Simulation summary

* O atom in an interstitial position near the boundary between monoclinic HfO₂(001) and amorphous SiO₂, 2.3 Å into the monoclinic HfO2 from interface 2, bonded to 3 Hf at charge 0, bonded to 3 Hf at charge -2: HSE (remark: one site in one model; the defect moves or rebonds away from this site; its depth differs with its charge; this method missed its lab check) (0/-2) charge transition level above the VBM of monoclinic HfO₂ 2.14 eV, (0/-2) trap depth below the conduction band of monoclinic HfO₂ (EC − ET) 3.54 eV, trap energy ET − EV for the 0/-2 transition, with respect to the a-SiO₂ valence band 2.74 eV, conduction band minimum of amorphous SiO₂ minus the (0/-2) charge transition level 4.73 eV